Simulation summary

Q: What does G0W0@ωB97X-D3(BJ)//ωB97X-D3(BJ) give for gaseous SiH2Cl2 (name: dichlorosilane (DCS)) (remark: not checked against measurements)?
A: The binding energy of occupied level 8 (counted from the highest, with levels of like energy grouped) is 25.5 eV and the binding energy of occupied level 9 (counted from the highest, with levels of like energy grouped) is 26.1 eV.

Task: estimate the DFT (r2SCAN) result for a-In-Sn-O (In:Sn = 1:1) containing an H_i defect (average over sites, Fermi energy at the conduction band bottom, with respect to ½H2) (remark: a learned potential made the glass; not checked against measurements; some of its traps are shallow in r2SCAN, and may ionise in a larger cell).
Answer: formation energy (charge -1) 0.78 eV

Q: What does rev-vdW-DF2 give for CH3 adsorbed on Rh(211) precovered with 1.7 (Cp) per nm² (1.78 nm² cell) (remark: this method missed its lab check on clean surfaces; the search may have missed a lower arrangement of the layer)?
A: The adsorption energy (negative if bound) is -2.38 eV.

Q: What does HSE06 on r²SCAN geometries give for an H atom (neighbours Zn at 1.72 Å (which has 2 O), Zn at 1.80 Å (3 O); nearest O at 2.75 and 2.79 Å) at an O vacancy holding one H (charge -1; as H on metal; the missing O was bonded to 4 Zn; nearest metals Zn at 1.6 Å, Zn at 1.8 Å, Zn at 1.8 Å, Zn at 2.5 Å and Zn at 3.4 Å) in amorphous Ga-Zn oxide (Ga:Zn = 1:5) (remark: such values missed their lab check, which had only other elements; a learned potential made the glass; metals trap two of the electrons, and in HSE06 such forms are almost never as stable as charge +1)?
A: The quadrupole coupling C_Q of ²H is 0.066 MHz and the field-gradient asymmetry η is 0.12.

Q: What does PBEsol ΔSCF on r²SCAN+rVV10 geometries give for a surface N atom (bonded to 2 Si, and to Ga of the adsorbate; 0.3 Å below the adsorbate-free surface's top heavy atom; one of 3 alike) beside reacted GaEt3 (split into C2H5Ga (on N) and 2 × C2H5 (on Si)) on bare β-Si3N4(0001) (coverage 0.67 per nm²) (remark: its lab check passed, but had no case like this; the surface is metastable, as it has a lower form; other products may be lower)?
A: The core-level N 1s binding energy (from the vacuum level of the adsorbate-free surface, calibrated to one measured line) is 402.44 eV and the core-level N 1s binding-energy shift (relative to the substrate's own line) is -0.37 eV.

Task: estimate the r²SCAN ΔSCF on r²SCAN+rVV10 geometries result for an O atom (in Cl2MoO2; bonded to Mo) of reacted MoO2Cl2 (inserted into a surface Ge-Ge bond) on Ge(100)-(2×1), with one H on each dimer atom (coverage 0.78 per nm²) (remark: not checked against measurements; other products may be lower; less sure, as electrons probably drifted into a level that the hole pulls down).
Answer: core-level O 1s binding-energy shift (relative to O bonded to Mo in gaseous MoO2Cl2) -2.86 eV and final-state (screening) part of the O 1s shift (relative to O bonded to Mo in gaseous MoO2Cl2) -2.37 eV

Task: estimate the DD-r²SCAN result for an Ir_Ga center in zinc-blende gallium arsenide (M_tot = 1 μ_B at q = +1, M_tot = 2 μ_B at q = 0) (remark: the spin is unsure; from an extrapolated curve; such barriers missed their lab check, and real ones can be far lower).
Answer: classical capture barrier from the configuration-coordinate curves (electron capture at charge +1) 0.80 eV and classical capture barrier from the configuration-coordinate curves (hole capture at charge 0) 0.36 eV

Q: What does r²SCAN+rVV10 give for one He atom in glassy La2Si2O7 (lowest-energy site in one cell, centered 2.72 Å from the nearest atom of the pristine glass, shortest contact He–O 2.74 Å) (remark: not checked against measurements; a learned potential made the glass)?
A: The solution energy (from the free gas, negative if bound) is -0.01 eV and the zero-point correction to the solution energy is 0.03 eV.

Q: What does PBEsol on HSE06 geometries give for Ta_Hf–Al_Hf in o-hafnium oxide (space group Pca2_1) (charge +1, spin 1/2, about C1 symmetry, nucleus: O with 1 Al at 1.95 Å and 2 Hf at 2.33 to 2.46 Å, with the most spin) (remark: the electron may be partly the host's own)?
A: The isotropic ¹⁷O hyperfine coupling a is -26.0 MHz, the axial ¹⁷O hyperfine coupling b (A∥ = a + 2b) is -88.8 MHz, the quadrupole coupling eQVzz/h of ¹⁷O is -8.66 MHz and the net spin on the atom (in its Voronoi cell) is 0.593 electrons.

Q: What does r²SCAN on r²SCAN+rVV10 geometries give for a C atom (in a molecule with no bond to the surface; bonded to 3 H and O) of intact adsorbed Hf(MeCp)2Me(OMe) on (101)-oriented α-cristobalite SiO2 with surface concentrations of 2.4 × 10¹⁴ OSi(CH3)3/cm² and 2.4 × 10¹⁴ OH/cm² (areal coverage of 0.61 per square nanometer) (remark: one of several forms of this termination)?
A: The Bader charge of C (ground state) is 0.56 e, the Bader charge of C (with the core hole, counting its charge) is -0.54 e and the adsorbate's gain of Bader electrons with the core hole (which overstates the charge transfer) is 0.06.

Task: estimate the harmonic transition-state theory on RPBE//rev-vdW-DF2 result for Ir(CH2CHCH2)3* → Ir(CH2CHCH2)2(CH2CHCH)* + H* on Ir(211) precovered with 7.7 O/nm² (1.82 nm² of surface per periodic cell) (remark: may be too fast, as any rise to the separated fragments isn't counted).
Answer: log10 of the forward rate constant in s⁻¹ (200 °C) -11.5, log10 of the forward rate constant in s⁻¹ (300 °C) -7.5, log10 of the forward rate constant in s⁻¹ (400 °C) -4.7 and log10 of the reaction probability per collision from the gas (300 °C, if the layer doesn't block it) -26.8

Q: What does PBEsol ΔSCF on r²SCAN+rVV10 geometries give for a surface Mg atom (bonded to 4 O, and to 2 F of the adsorbate; level with the adsorbate-free surface's top heavy atom) beside the adsorbed product of the step WF6 → WF5* + F* on bare, unpassivated (100) MgO (areal coverage of 0.71 per square nanometer) (remark: its lab check passed, but had no case like this; its calibration, in a metal, may not carry over; the product may have lower forms)?
A: The core-level Mg 2p3/2 binding energy (from the vacuum level of the adsorbate-free surface, calibrated to one measured line) is 53.64 eV.

Task: estimate the LAK on r²SCAN geometries result for a Ga atom (bonded to 4 O; 3.84 Å from the defect) at interstitial H (charge -1; as H on metal; nearest metals Ga at 1.6 Å, Ga at 2.3 Å, Ga at 2.8 Å, Ga at 2.9 Å and Zn at 3.0 Å) in a-GaZnO (Ga:Zn = 5:1) (remark: such values missed their lab check; a learned potential made the glass; usually not the lowest form at this charge).
Answer: quadrupole coupling C_Q of ⁷¹Ga 16.0 MHz

Task: estimate the TASK result for a near-interface S vacancy complexed with 2 F atoms at a-HfO2/monolayer WS2 (distance to interface 1 = 1.5 Å, in 1L-WS2) (remark: one site in one model; one charge is only metastable; a nearby site is lower; a lower state of another sort isn't counted; includes a wider rearrangement of the stack; the same calculation in HSE06 missed its lab check).
Answer: transition level above valence band of monolayer WS2 (-2/-3) 2.52 eV

Task: estimate the harmonic transition-state theory on r²SCAN+rVV10//rev-vdW-DF2 result for decomposition of adsorbed Pt(CH2)(CH3)(CO)2 to adsorbed Pt(CH3)(CO)2 and adsorbed CH2 on the Pt(111) surface (remark: the same calculation in rev-vdW-DF2 missed its lab check on barriers; a bond is so stretched that an adsorbate may be little more than its pieces; a ligand is bound by another atom than usual; the barrier may be far too high, as the path may not begin at the reactant's lowest pose).
Answer: log10 of the forward rate constant in s⁻¹ (200 °C) 5.2, log10 of the forward rate constant in s⁻¹ (300 °C) 6.7 and log10 of the forward rate constant in s⁻¹ (400 °C) 7.7

Task: estimate the hybrid DFT (HSE06) result for interstitial H in amorphous InGaZnO4 (mean over 4 sites with 2 In around the hydroxyl's O, Fermi level at the conduction band minimum, against ½H2) (remark: a learned potential made the glass; not checked against measurements).
Answer: formation energy (charge +1) -0.89 eV

Task: estimate the DFT (PBEsol) result for Mo on W's site next to interstitial H in 2H-WS2 (space group P63/mmc) (2H polytype, at the measured lattice, charge -1, Cs symmetry, local vibrational mode: the 3rd highest of 4, a bend or wag of H across its bond to S).
Answer: harmonic wavenumber 670 cm-1

Q: What does r²SCAN+rVV10 give for the band of the bend of OH bonded to Si (mixed with the Si-O stretch of OH bonded to Si; motion of the slab's own bonds; 2 modes per cell) at the reacting site after the step O-H* + MoO2Cl2 → O-MoO2Cl* + HCl on Si0.5Ge0.5(100), with OH on each dimer's Si and H on its Ge, on alternate sides of the row (cell covering 1.2 square nanometres) (remark: one random arrangement of the alloy; the product may have lower forms)?
A: The harmonic wavenumber (intensity-weighted mean) is 939 cm-1 and the harmonic wavenumber with D in place of H is 674 cm-1.

Task: estimate the r²SCAN+rVV10 result for layered hexagonal ZnO co-doped with 8.33 cat% Li and 8.33 cat% Sc, held flat (fully relaxed Zn40Li4Sc4O48 supercell, one special quasi-random structure).
Answer: effective coordination number of Zn 4.4, mean bond length of Zn 2.021 Å, effective coordination number of Li 4.1, mean bond length of Li 2.035 Å, effective coordination number of Sc 4.7 and mean bond length of Sc 2.032 Å

Task: estimate the r²SCAN on r²SCAN+rVV10 geometries result for a surface Mo atom (bonded to 10 Mo, and to N and C of the adsorbate; 0.1 Å above the adsorbate-free surface's top heavy atom) beside reacted SiH2(NEt2)2 (split into C8H21N2Si (on Mo) and H (on Mo)) on bare Mo(110) (coverage 0.65 per nm²) (remark: other products may be lower).
Answer: Bader charge of Mo (ground state) 0.36 e and Bader charge of Mo (with the core hole, counting its charge) -0.10 e

Q: What does DFT (r2SCAN) give for Mg_Si–Ga_Si in 4H-silicon carbide (lowest formation energy configuration for each q) (remark: the spin is unsure; not checked against measurements)?
A: The relaxation volume (charge -1, Fermi level at the valence band top) is 11.6 Å³, the relaxation volume (charge -1, Fermi level at the conduction band bottom) is 11.3 Å³, the slope of the formation energy with tensile biaxial strain in the (001) plane (charge -1, Fermi level at the valence band top) is -259 meV/%, the slope of the formation energy with tensile strain under uniaxial stress along [100] (charge -1, Fermi level at the valence band top, minimum over orientations) is -110 meV/% and the slope of the formation energy with tensile strain under uniaxial stress along [100] (charge -1, Fermi level at the valence band top, maximum over orientations) is -90 meV/%.

Task: estimate the optB88-vdW//rev-vdW-DF2 result for the reaction Ru(dmbd)(CO)3* → Ru(CO)3* + dmbd* on Al/Ru-terminated RuAl(110) (dmbd: 2,3-dimethylbutadiene) (remark: this method puts whole depositions too far uphill).
Answer: reaction energy (each species adsorbed separately) -1.19 eV

Q: What does HSE06 at r²SCAN's lattice give for O on P's site next to O on P's site in zinc-blende GaP (space group F-43m) (charge -2, C1 symmetry) (remark: the cell may be too small)?
A: The bond length O-Ga (the shortest at the defect, 64-site cell, one k-point) is 1.864 Å and the mean distance from O to 3 Ga neighbours (for the defect's O with the longer distance to its nearest Ga, 64-site cell, one k-point) is 1.972 Å.

Q: What does DFT (r2SCAN) give for an O atom (bonded to 1 In, 2 Ga and 1 Zn at 1.86 to 2.32 Å) in amorphous 3:2:1 indium-gallium-zinc oxide (defect-free, melt-quenched sample 5) (remark: such values missed their lab check; a learned potential made the glass)?
A: The quadrupole coupling C_Q of ¹⁷O is -3.21 MHz and the field-gradient asymmetry η is 0.82.